First-principles data

Formula & Space group & System & Functional & Remark & Result \\
\hline
SnGeN2 & Ima2 & +1.5% biaxial strain in the (001) plane & r2SCAN & - & hole effective mass mh* harmonically averaged over directions 0.546 m_e \\
YInGa2O6 & P-3m1 & - & PBE & - & hole effective mass mh* harmonically averaged over directions 1.953 m_e \\
GaAl2BAs4 & Cm & - & LDA & - & hole effective mass mh* harmonically averaged over directions 0.203 m_e \\
matlockite (PbFCl) & - & +1.5% biaxial strain in the (001) plane & GLLB-SC & doubtful & hole effective mass mh* harmonically averaged over directions 1.884 m_e \\
Al3AsSb2 & P3m1 & -3% biaxial strain in the (10-10) plane & WC & doubtful: the gap is so narrow that the bands may be inverted & hole effective mass mh* harmonically averaged over directions 0.188 m_e \\
Al4TeSe2S & P3m1 & +0.8% uniaxial strain along [1-100] & PBE+D3(BJ) & - & hole effective mass mh* harmonically averaged over directions 0.309 m_e; ΔE vs. the undeformed cell 0.410 meV atom⁻¹; σ (uniaxial, tension positive) 0.671 GPa \\
InGaSeS & P3m1 & - & PBE+D3(BJ) & - & hole effective mass mh* harmonically averaged over directions 0.213 m_e \\
brownmillerite-type Sr2In2O5 & - & +0.8% uniaxial strain along [100] & TPSS & doubtful & hole effective mass mh* harmonically averaged over directions 0.738 m_e \\
rock-salt silver iodide & - & - & PBE & doubtful & hole effective mass mh* harmonically averaged over directions 0.434 m_e \\
Al6AsP2Sb3 & Cm & - & rSCAN & - & hole effective mass mh* harmonically averaged over directions 0.235 m_e \\
ScIn2AlO6 & R3 & - & MS2 & - & hole effective mass mh* harmonically averaged over directions 1.532 m_e \\
sodium lanthanum titanate & Amm2 & -2.4% biaxial strain in the (010) plane & PBEsol & doubtful & hole effective mass mh* harmonically averaged over directions 1.237 m_e \\